Compound, Method, d_min(W-W) [Å]
the Σ65 (11 3 0)[001] symmetric tilt grain boundary in bcc W, DFT-r2SCAN, 2.53